Computed values

zincblende InSb (F-43m, no. 216), point defect Ge_{In} / DD-RSH-CAM (remark: this method missed its lab check) / maximum stable charge state 1 e / lowest value of q among the stable charge states 0.00 e